Computed values

Calculations on the elementary step CH$_{3}$CH(CH$_{3}$)C(CH$_{3}$)CH$_{3}$* + * → CH$_{3}$C(CH$_{3}$)C(CH$_{3}$)CH$_{3}$* + H* on Ru(0001) with rev-vdW-DF2 (remark: this method missed its lab check; no saddle, as the path falls straight to the products) yield an energy of the proposed path's top above the adsorbed reactant of 0.23 eV. With r²SCAN+rVV10//rev-vdW-DF2, we obtain for the reaction Hf(CH3NCH2)(N(CH3)2)3* → Hf(N(CH3)2)3* + CH3NCH2* on Hf/N-terminated HfN(100) (remark: the same calculation in rev-vdW-DF2 missed its lab check; the program warned about an electronic state; no saddle, as the path falls straight to the products) an energy of the proposed path's top above the adsorbed reactant of 1.31 eV. With r²SCAN+rVV10//rev-vdW-DF2, we obtain for the reaction C2H2* → 2 CH* on Pt(111) (remark: the same calculation in rev-vdW-DF2 missed its lab check; no saddle, as the path falls straight to the products) an energy of the proposed path's top above the adsorbed reactant of 0.89 eV and an energy of the proposed path's top relative to the gas-phase reactant of -2.18 eV. Calculations on F ligand loss on Al/Ni-terminated NiAl(110) (Al(CH$_{3}$CH(CH$_{2}$)CH$_{3}$)F$_{2}$* → Al(CH$_{3}$CH(CH$_{2}$)CH$_{3}$)F* + F*) with optB88-vdW//rev-vdW-DF2 (remark: the same calculation in rev-vdW-DF2 missed its lab check; no saddle was found on the path; the top lies below the separated reactants or products) yield an energy of the proposed path's top above the adsorbed reactant of 0.68 eV and an energy of the proposed path's top relative to the gas-phase reactant of -1.33 eV. With optB88-vdW//rev-vdW-DF2, we obtain for the reaction Mo((CH3)3CN)2(CH3NCH2)(N(CH3)2)* → Mo((CH3)3CN)2(N(CH3)2)* + CH3NCH2* on Mo/N-terminated β-Mo2N(001) (remark: the same calculation in rev-vdW-DF2 missed its lab check; the program warned about an electronic state; no saddle, and the path may rise further) an energy of the proposed path's top above the adsorbed reactant of 0.16 eV. With r²SCAN+rVV10//rev-vdW-DF2, we obtain for the reaction Al(C2H5)2(EtCp)* → Al(C2H5)2* + (EtCp)* on Al-terminated RuAl(100) (remark: the same calculation in rev-vdW-DF2 missed its lab check; no saddle, and the path may rise further) an energy of the proposed path's top above the adsorbed reactant of 0.16 eV and an energy of the proposed path's top relative to the gas-phase reactant of -1.56 eV. With r²SCAN+rVV10//rev-vdW-DF2, we obtain for the reaction SiCl2CH3* → SiClCH3* + Cl* on Si-terminated tetragonal WSi2(112) (remark: the same calculation in rev-vdW-DF2 missed its lab check; no saddle, as the path falls straight to the products) an energy of the proposed path's top above the adsorbed reactant of 0.21 eV. Calculations on splitting of Al(CH$_{3}$)$_{3}$* into co-products Al(CH$_{3}$)$_{2}$* and CH$_{3}$* on the (321) face of molybdenum with rev-vdW-DF2 (remark: this method missed its lab check; no saddle was found on the path) yield an energy of the proposed path's top above the adsorbed reactant of 0.01 eV and an energy of the proposed path's top relative to the gas-phase reactant of -2.46 eV. With r²SCAN+rVV10//rev-vdW-DF2, we obtain for the reaction AlH3(N(CH3)3)* → AlH2(N(CH3)3)* + H* on Ir(111) precovered with 11.6 Al per nm² (1.03 nm² cell) (remark: the same calculation in rev-vdW-DF2 missed its lab check on clean surfaces' barriers; the surface itself rearranges; an adsorbed state may be short-lived; the search may have missed a lower arrangement of the layer; no saddle, as the path falls straight to the products) an energy of the proposed path's top above the adsorbed reactant of 0.00 eV. With r²SCAN+rVV10//rev-vdW-DF2, we obtain for surface decomposition of MoOI$_{2}$* to MoOI* + I* on the Si termination of tetragonal-phase MoSi$_{2}$(112) (remark: the same calculation in rev-vdW-DF2 missed its lab check; the surface itself rearranges; no saddle, as the path falls straight to the products; the top lies below the separated reactants or products) an energy of the proposed path's top above the adsorbed reactant of -0.02 eV. Calculations on the dissociation of adsorbed AlH$_{3}$(N(CH$_{3}$)$_{3}$) into adsorbed AlH$_{3}$ and adsorbed N(CH$_{3}$)$_{3}$ on Co(0001) with optB88-vdW//rev-vdW-DF2 (remark: the same calculation in rev-vdW-DF2 missed its lab check; it probably has a faster way to split; no saddle, and the path may rise further) yield an energy of the proposed path's top above the adsorbed reactant of 1.58 eV and an energy of the proposed path's top relative to the gas-phase reactant of -1.16 eV. With r²SCAN+rVV10//rev-vdW-DF2, we obtain for the reaction TiBr3* → TiBr2* + Br* on Al-terminated Al3Ti(110) (remark: the same calculation in rev-vdW-DF2 missed its lab check; may include the slab's own magnetism; the program warned about an electronic state; no saddle was found on the path) an energy of the proposed path's top above the adsorbed reactant of 0.26 eV. With optB88-vdW//rev-vdW-DF2, we obtain for decomposition of adsorbed Ti(NH3)I4 to adsorbed TiI4 and adsorbed NH3 on N/Ti-terminated TiN(100) (remark: the same calculation in rev-vdW-DF2 missed its lab check; no saddle, and the path may rise further; the top lies below the separated reactants or products) an energy of the proposed path's top above the adsorbed reactant of 0.63 eV. With rev-vdW-DF2, we obtain for Co(CO)$_{3}$* → Co(CO)$_{2}$* + CO* on Si-terminated CoSi$_{2}$(111) (remark: this method missed its lab check; no saddle, as the path falls straight to the products) an energy of the proposed path's top above the adsorbed reactant of 0.22 eV. With r²SCAN+rVV10//rev-vdW-DF2, we obtain for the reaction SiHF3* → SiF3* + H* on Rh(111) (remark: the same calculation in rev-vdW-DF2 missed its lab check; it probably has a faster way to split; no saddle was found on the path; the slab's lower magnetic state isn't used) an energy of the proposed path's top above the adsorbed reactant of 0.05 eV and an energy of the proposed path's top relative to the gas-phase reactant of -0.29 eV. Calculations on SiHF$_{3}$* dissociation to SiF$_{3}$* and H* on C54-phase TiSi$_{2}$(131) with mixed Si/Ti termination (indexed with a < b < c) with r²SCAN+rVV10//rev-vdW-DF2 (remark: the same calculation in rev-vdW-DF2 missed its lab check; no saddle, as the path falls straight to the products) yield an energy of the proposed path's top above the adsorbed reactant of 0.04 eV and an energy of the proposed path's top relative to the gas-phase reactant of -1.32 eV. Calculations on the reaction NbH(Cp)* → NbH* + (Cp)* on Si-terminated NbSi2(10-12) with r²SCAN+rVV10//rev-vdW-DF2 (remark: the same calculation in rev-vdW-DF2 missed its lab check; no saddle, and the path may rise further) yield an energy of the proposed path's top above the adsorbed reactant of 2.70 eV. Calculations on on Ni(111), the step Ni(cyclo-CCHCHCHCH)(CH$_{2}$CHCH$_{2}$)(a) → Ni(CH$_{2}$CHCH$_{2}$)(a) + cyclo-CCHCHCHCH(a) with optB88-vdW//rev-vdW-DF2 (remark: the same calculation in rev-vdW-DF2 missed its lab check; no saddle, and the path may rise further; the top lies below the separated reactants or products) yield an energy of the proposed path's top above the adsorbed reactant of 0.79 eV. Calculations on the SiH$_{2}$Cl* → SiH$_{2}$* + Cl* step on the Si-terminated PtSi(011) slab (axes b < a < c) with rev-vdW-DF2 (remark: this method missed its lab check; no saddle, as the path falls straight to the products) yield an energy of the proposed path's top above the adsorbed reactant of 0.29 eV. With RPBE//rev-vdW-DF2, we obtain for the reaction Al(CH3CH(CH2)CH3)Cl* → Al(CH3CH(CH2)CH3)* + Cl* on Al-terminated Al3Ta(110) (remark: no saddle was found on the path; the top lies below the separated reactants or products) an energy of the proposed path's top above the adsorbed reactant of 0.34 eV. Calculations on the reaction SiN(CH3)2* → N(CH3)2* + Si* on Co/Si-terminated CoSi(100) with r²SCAN+rVV10//rev-vdW-DF2 (remark: the same calculation in rev-vdW-DF2 missed its lab check; no saddle was found on the path; the slab's lower magnetic state isn't used) yield an energy of the proposed path's top above the adsorbed reactant of 0.29 eV. With r²SCAN+rVV10//rev-vdW-DF2, we obtain for the reaction Ti(cyclo[CCHCHCHCHCH])* → Ti* + cyclo[CCHCHCHCHCH]* on Al-terminated γ-TiAl(110) (remark: the same calculation in rev-vdW-DF2 missed its lab check; the energy of spin polarization is rev-vdW-DF2's; no saddle was found on the path; the slab's lower magnetic state isn't used; the top lies below the separated reactants or products) an energy of the proposed path's top above the adsorbed reactant of 1.91 eV. Calculations on SiBr$_{2}$I$_{2}$* → SiBrI$_{2}$* + Br* on the Si-terminated Mo$_{3}$Si(110) surface with r²SCAN+rVV10//rev-vdW-DF2 (remark: the same calculation in rev-vdW-DF2 missed its lab check; no saddle, and the path may rise further) yield an energy of the proposed path's top above the adsorbed reactant of 0.25 eV and an energy of the proposed path's top relative to the gas-phase reactant of -1.98 eV. With r²SCAN+rVV10//rev-vdW-DF2, we obtain for the reaction SiFCH3* → SiCH3* + F* on Ru/Si-terminated CsCl-type RuSi(110) (remark: the same calculation in rev-vdW-DF2 missed its lab check; no saddle, and the path may rise further; the top lies below the separated reactants or products) an energy of the proposed path's top above the adsorbed reactant of 0.73 eV.